Formula; System; Theory; Remark; E_m(C_i) along [-111] [eV]; E_m(C_i) along [1-12] [eV]
interfacial diffusion of C at the Mo(110)/TiN(111) coincidence interface with Ti-terminated TiN; 14:13 lattice match, 0.8° rotation, strains of 0.2% and -2.7% in TiN; PBEsol; "the same calculation in r2SCAN missed its lab check; an idealized interface"; 2.39; 2.39